First-principles data

## one Ca atom on a free-standing 1H-WSe$_2$ sheet with an isolated W vacancy, where it lands from above
r2SCAN+rVV10 results
net atomic charge of Ca from Bader analysis: 1.46 e
atomic moment of calcium by Hirshfeld analysis: 0.00 μB
M$_{tot}$: 0 μB
nearest-neighbour Ca–Se distance: 2.66 Å

## fluorite CaF$_2$, H interstitial defect neighboring a F interstitial, charge 0, atom: Ca with 9 F at 2.29 to 2.85 Å and 1 H at 2.43 Å, 2.4 Å from the defect
r²SCAN results
QTAIM atomic charge of Ca in the ground state: 1.69 e
defect-induced change in the Bader charge on calcium: 0.00 e